DFT results

formula & space group & theory & result & lab value \\
\hline
Ga1 Mg2 & P4/nmm & r2SCAN & density ρ 3.187 g/cm3; average nearest-neighbor distance 2.769 angstrom; cell parameter a 4.108 angstrom; lattice parameter c 7.307 angstrom; mean Ga-site bond distance (CN = 9) 2.887 angstrom & Ga1 Mg2 (P-62c): density 3.25 g/cm³ (single crystal, X-ray density) \\
ordered Ba0.25Ca0.75O & Cmmm & HSE06 & density ρ 4.262 g/cm3; average nearest-neighbor distance 2.452 angstrom; cell parameter a 7.104 angstrom; cell length b 10.01 angstrom; lattice parameter c 3.523 angstrom; average distance between Ca and its 6 nearest neighbours 2.470 angstrom & - \\
Ni1 Pd1 Zr4 & P4/mmm & r2SCAN & density ρ 7.614 g/cm3; average nearest-neighbor distance 2.848 angstrom; cell parameter a 3.274 angstrom; lattice parameter c 10.79 angstrom; mean Ni-site bond distance (CN = 8) 2.801 angstrom & - \\
Be2 Bi3 Sb1 Si2 & C2 & r2SCAN & density ρ 6.435 g/cm3; average nearest-neighbor distance 2.515 angstrom; cell parameter a 13.35 angstrom; cell length b 5.970 angstrom; lattice parameter c 5.948 angstrom; β (conventional cell) 116.4 deg & - \\
ordered LiIn0.5Al0.5Se2 & I-4 & r2SCAN & density ρ 3.959 g/cm3; average nearest-neighbor distance 2.461 angstrom; cell parameter a 5.932 angstrom; lattice parameter c 11.24 angstrom; mean Li-site bond distance (CN = 4) 2.557 angstrom & - \\
Ni4 Sb4 Ti2 Zr1 & I-42m & HSE06 & density ρ 7.342 g/cm3; average nearest-neighbor distance 2.519 angstrom; cell parameter a 5.929 angstrom; lattice parameter c 11.69 angstrom; average distance between Ti and its 4 nearest neighbours 2.507 angstrom & - \\
Nb1 Ru5 & P-62m & r2SCAN & density ρ 11.66 g/cm3; average nearest-neighbor distance 2.679 angstrom; cell parameter a 4.760 angstrom; lattice parameter c 4.341 angstrom; mean Nb-site bond distance (CN = 12) 2.739 angstrom & - \\
CsLiMgTe2 & I-4m2 & r2SCAN & density ρ 4.085 g/cm3; average nearest-neighbor distance 3.062 angstrom; cell parameter a 4.650 angstrom; lattice parameter c 15.76 angstrom; mean Cs-site bond distance (CN = 8) 4.042 angstrom & - \\